Simulation summary

| Crystal | Symmetry | Functional | Result |
|---|---|---|---|
| LaRhSb | Pnma, no. 62 | PBEsol, quasi-harmonic to first order | mean linear thermal expansivity at 300 K calculated with the PBEsol functional 12.0 10⁻⁶/K; mean linear CTE (300–1000 K, PBEsol) 12.3 10⁻⁶/K; thermodynamic Gruneisen parameter γ<sub>th</sub> from PBEsol at T = 300 K 2.05; isochoric thermal pressure coefficient at 300 K calculated with the PBEsol functional 3.71 MPa/K |
| beryllium diboride | Cmcm, no. 63 | PBEsol, quasi-harmonic to first order | mean linear thermal expansivity at 300 K calculated with the PBEsol functional 5.2 10⁻⁶/K; mean linear CTE (300–1000 K, PBEsol) 8.4 10⁻⁶/K; thermodynamic Gruneisen parameter γ<sub>th</sub> from PBEsol at T = 300 K 0.89 |
| CaPtAs | I4<sub>1</sub>md, no. 109 | PBEsol, quasi-harmonic to first order | mean linear thermal expansivity at 300 K calculated with the PBEsol functional 11.5 10⁻⁶/K; mean linear CTE (300–1000 K, PBEsol) 12.0 10⁻⁶/K; thermodynamic Gruneisen parameter γ<sub>th</sub> from PBEsol at T = 300 K 1.59 |
| Ni<sub>3</sub>Si<sub>7</sub>P<sub>10</sub> | Cm, no. 8 | PBEsol, quasi-harmonic to first order | mean linear thermal expansivity at 300 K calculated with the PBEsol functional 3.5 10⁻⁶/K; mean linear CTE (300–1000 K, PBEsol) 4.8 10⁻⁶/K; thermodynamic Gruneisen parameter γ<sub>th</sub> from PBEsol at T = 300 K 0.59; isochoric thermal pressure coefficient at 300 K calculated with the PBEsol functional 1.17 MPa/K |
| CaCdGe | P-62m, no. 189 | PBEsol, quasi-harmonic to first order | mean linear thermal expansivity at 300 K calculated with the PBEsol functional 18.3 10⁻⁶/K; thermodynamic Gruneisen parameter γ<sub>th</sub> from PBEsol at T = 300 K 1.69 |
| Cs<sub>2</sub>Mo<sub>3</sub>As<sub>3</sub> | P-6m2, no. 187 | PBEsol, quasi-harmonic to first order | mean linear thermal expansivity at 300 K calculated with the PBEsol functional 18.0 10⁻⁶/K; thermodynamic Gruneisen parameter γ<sub>th</sub> from PBEsol at T = 300 K 1.22; isochoric thermal pressure coefficient at 300 K calculated with the PBEsol functional 1.78 MPa/K |
| Th<sub>3</sub>Bi<sub>4</sub> | I-43d, no. 220 | PBEsol, quasi-harmonic to first order | mean linear thermal expansivity at 300 K calculated with the PBEsol functional 10.0 10⁻⁶/K; mean linear CTE (300–1000 K, PBEsol) 10.1 10⁻⁶/K; thermodynamic Gruneisen parameter γ<sub>th</sub> from PBEsol at T = 300 K 1.76; isochoric thermal pressure coefficient at 300 K calculated with the PBEsol functional 2.32 MPa/K |
| Sm<sub>2</sub>CdGe<sub>2</sub> | P4/mbm, no. 127 | PBEsol, quasi-harmonic to first order | mean linear thermal expansivity at 300 K calculated with the PBEsol functional 13.3 10⁻⁶/K; mean linear CTE (300–1000 K, PBEsol) 13.6 10⁻⁶/K; thermodynamic Gruneisen parameter γ<sub>th</sub> from PBEsol at T = 300 K 1.75; isochoric thermal pressure coefficient at 300 K calculated with the PBEsol functional 3.13 MPa/K |
| NiSi<sub>2</sub>P<sub>3</sub> | Imm2, no. 44 | PBEsol, quasi-harmonic to first order | mean linear thermal expansivity at 300 K calculated with the PBEsol functional 3.1 10⁻⁶/K; mean linear CTE (300–1000 K, PBEsol) 4.4 10⁻⁶/K; thermodynamic Gruneisen parameter γ<sub>th</sub> from PBEsol at T = 300 K 0.52; isochoric thermal pressure coefficient at 300 K calculated with the PBEsol functional 1.05 MPa/K |
| Hf2Al3 | Fdd2 | PBEsol, quasi-harmonic to first order | mean linear thermal expansivity at 300 K calculated with the PBEsol functional 9.1 10⁻⁶/K; mean linear CTE (300–1000 K, PBEsol) 9.8 10⁻⁶/K; thermodynamic Gruneisen parameter γ<sub>th</sub> from PBEsol at T = 300 K 1.50; isochoric thermal pressure coefficient at 300 K calculated with the PBEsol functional 3.20 MPa/K |
| KBa7 | Im-3m | PBEsol, quasi-harmonic to first order | mean linear thermal expansivity at 300 K calculated with the PBEsol functional 21.3 10⁻⁶/K; thermodynamic Gruneisen parameter γ<sub>th</sub> from PBEsol at T = 300 K 0.72; isochoric thermal pressure coefficient at 300 K calculated with the PBEsol functional 0.52 MPa/K |
| NbBe<sub>2</sub>B<sub>2</sub> | I4/mmm, no. 139 | PBEsol, quasi-harmonic to first order | mean linear thermal expansivity at 300 K calculated with the PBEsol functional 7.0 10⁻⁶/K; mean linear CTE (300–1000 K, PBEsol) 9.4 10⁻⁶/K; thermodynamic Gruneisen parameter γ<sub>th</sub> from PBEsol at T = 300 K 1.42 |
| K<sub>3</sub>Cu<sub>3</sub>P<sub>2</sub> | R-3m, no. 166 | PBEsol, quasi-harmonic to first order | mean linear thermal expansivity at 300 K calculated with the PBEsol functional 29.8 10⁻⁶/K; thermodynamic Gruneisen parameter γ<sub>th</sub> from PBEsol at T = 300 K 1.50; isochoric thermal pressure coefficient at 300 K calculated with the PBEsol functional 2.59 MPa/K |
| PrMgAu<sub>2</sub> | P6<sub>3</sub>/mmc, no. 194 | PBEsol, quasi-harmonic to first order | mean linear thermal expansivity at 300 K calculated with the PBEsol functional 14.5 10⁻⁶/K; mean linear CTE (300–1000 K, PBEsol) 14.9 10⁻⁶/K; thermodynamic Gruneisen parameter γ<sub>th</sub> from PBEsol at T = 300 K 2.03; isochoric thermal pressure coefficient at 300 K calculated with the PBEsol functional 3.73 MPa/K |
| HoPd₄Ge₃ | P4/mmm | PBEsol, quasi-harmonic to first order | mean linear thermal expansivity at 300 K calculated with the PBEsol functional 13.2 10⁻⁶/K; mean linear CTE (300–1000 K, PBEsol) 13.7 10⁻⁶/K; thermodynamic Gruneisen parameter γ<sub>th</sub> from PBEsol at T = 300 K 2.23; isochoric thermal pressure coefficient at 300 K calculated with the PBEsol functional 5.24 MPa/K |
| TbTl | Cmcm, no. 63 | PBEsol, quasi-harmonic to first order | mean linear thermal expansivity at 300 K calculated with the PBEsol functional 12.8 10⁻⁶/K; mean linear CTE (300–1000 K, PBEsol) 12.9 10⁻⁶/K; thermodynamic Gruneisen parameter γ<sub>th</sub> from PBEsol at T = 300 K 1.60; isochoric thermal pressure coefficient at 300 K calculated with the PBEsol functional 2.42 MPa/K |
| fluorite-type yttrium dihydride | - | PBEsol, quasi-harmonic to first order | mean linear thermal expansivity at 300 K calculated with the PBEsol functional 7.0 10⁻⁶/K; mean linear CTE (300–1000 K, PBEsol) 12.2 10⁻⁶/K; thermodynamic Gruneisen parameter γ<sub>th</sub> from PBEsol at T = 300 K 1.03 |
| LiFe<sub>3</sub>NiP<sub>12</sub> | R-3, no. 148 | PBEsol, quasi-harmonic to first order | mean linear thermal expansivity at 300 K calculated with the PBEsol functional 9.3 10⁻⁶/K; mean linear CTE (300–1000 K, PBEsol) 10.5 10⁻⁶/K; thermodynamic Gruneisen parameter γ<sub>th</sub> from PBEsol at T = 300 K 1.68; isochoric thermal pressure coefficient at 300 K calculated with the PBEsol functional 4.36 MPa/K |
| La<sub>2</sub>Yb<sub>2</sub>Sb<sub>3</sub> | I2<sub>1</sub>3, no. 199 | PBEsol, quasi-harmonic to first order | mean linear thermal expansivity at 300 K calculated with the PBEsol functional 13.9 10⁻⁶/K; mean linear CTE (300–1000 K, PBEsol) 14.3 10⁻⁶/K; thermodynamic Gruneisen parameter γ<sub>th</sub> from PBEsol at T = 300 K 1.47; isochoric thermal pressure coefficient at 300 K calculated with the PBEsol functional 2.07 MPa/K |
| ScIr<sub>2</sub>P<sub>2</sub> | P-3m1, no. 164 | PBEsol, quasi-harmonic to first order | mean linear thermal expansivity at 300 K calculated with the PBEsol functional 8.0 10⁻⁶/K; mean linear CTE (300–1000 K, PBEsol) 8.7 10⁻⁶/K; thermodynamic Gruneisen parameter γ<sub>th</sub> from PBEsol at T = 300 K 1.68; isochoric thermal pressure coefficient at 300 K calculated with the PBEsol functional 3.99 MPa/K |
| ZrMoC<sub>2</sub> | P6<sub>3</sub>/mmc, no. 194 | PBEsol, quasi-harmonic to first order | mean linear thermal expansivity at 300 K calculated with the PBEsol functional 4.3 10⁻⁶/K; mean linear CTE (300–1000 K, PBEsol) 5.5 10⁻⁶/K; thermodynamic Gruneisen parameter γ<sub>th</sub> from PBEsol at T = 300 K 1.48 |
| Zn2Ga7P9 | Imm2 | PBEsol, quasi-harmonic to first order | mean linear thermal expansivity at 300 K calculated with the PBEsol functional 5.9 10⁻⁶/K; mean linear CTE (300–1000 K, PBEsol) 6.9 10⁻⁶/K; thermodynamic Gruneisen parameter γ<sub>th</sub> from PBEsol at T = 300 K 0.77; isochoric thermal pressure coefficient at 300 K calculated with the PBEsol functional 1.43 MPa/K |
| tantalum dihydride | Fm-3m, no. 225 | PBEsol, quasi-harmonic to first order | mean linear thermal expansivity at 300 K calculated with the PBEsol functional 5.8 10⁻⁶/K; mean linear CTE (300–1000 K, PBEsol) 9.4 10⁻⁶/K; thermodynamic Gruneisen parameter γ<sub>th</sub> from PBEsol at T = 300 K 1.58 |
| Tl<sub>2</sub>PbSb | P4/nmm, no. 129 | PBEsol, quasi-harmonic to first order | mean linear thermal expansivity at 300 K calculated with the PBEsol functional 26.9 10⁻⁶/K; thermodynamic Gruneisen parameter γ<sub>th</sub> from PBEsol at T = 300 K 2.15; isochoric thermal pressure coefficient at 300 K calculated with the PBEsol functional 3.08 MPa/K |